First-principles data

[GW (G0W0@PBE)] (010)-oriented CoPTe surface in Pca2_1, 5.8 Å thick: calculated Eg^dir = 1.004 eV
[HSE] (001)-oriented Cs2AgCl surface in Cmcm, 14.6 Å thick (remark: doubtful: the gap is so narrow that the bands may be crossed or inverted): calculated Eg^dir = 0.143 eV
[evGW0@r2SCAN] Sc2O2ClBr in Pmm2, 2D form, 1L: calculated Eg^dir = 7.825 eV
[N12-SX] Fr2KAlCl6 in Fm-3m, (110) surface, 11.2 Å film: calculated Eg^dir = 5.165 eV
[HSE] (11-20)-oriented Ca4N2ClI surface in R-3m, 7.4 Å thick: calculated Eg^dir = 2.006 eV
[HSE] Y2S3 in Pnma, (010) surface, 5.7 Å film: calculated Eg^dir = 2.848 eV [experiment: bulk Y2S3 (monoclinic, P21/m): band gap 2.58 eV]
[HSE] ordered GeS0.25Se0.75 in Cmc2_1, 2D form, 1L: calculated Eg^dir = 1.733 eV, directionally averaged hole effective mass (harmonic mean) = 0.203 mₑ
[HSE] Al2BP3, (100) slab, thickness ≈ 7 Å, indices referred to the ordered cell, As substituted for the outermost P: calculated Eg^dir = 1.365 eV
[r2SCAN+rVV10] InGaSeTe in P6_3mc, 2D form, 3-layer slab: calculated Eg^dir = 1.059 eV
[HSE] orthorhombic TlO4Cl: calculated Eg^dir = 6.451 eV
[HSE] BaAlSnH, (11-20) slab, thickness ≈ 11 Å, indices referred to the ordered cell, I substituted for the outermost H: calculated Eg^dir = 0.908 eV
[SG4] TlCdBr3 in Pnma, (001) surface, 15.2 Å film: calculated Eg^dir = 3.008 eV
[HSE] BaMgSnAs2 in Cmc21, (100) surface, 9.1 Å film: calculated Eg^dir = 0.806 eV
[GGA-PBEsol] (100)-oriented ScAgSe2 surface in P2_12_12_1, 7.9 Å thick: calculated Eg^dir = 1.541 eV
[sX-LDA] AuI in C2/m: calculated Eg^dir = 2.518 eV
[HISS] MgCdHgS3, (010) slab, ~8 Å thick ({100} of the parent tetragonal lattice), outermost S replaced by Se: calculated Eg^dir = 2.453 eV